With rev-vdW-DF2, we obtain for the reaction AlI₂* + NiCl₂* → AlClI₂* + NiCl* on the Al-terminated NiAl(100) surface a Ni-Cl bond length in the transition state (breaking bond) of 2.42 Å, a length of the forming Al-Cl bond in the transition state of 2.53 Å, a ν_imag of the transition state (magnitude, slab frozen) of 92 cm^-1, a Bader charge on the adsorbate in the transition state (net) of -3.08 e and a ΔZPE‡ (forward) of -0.01 eV.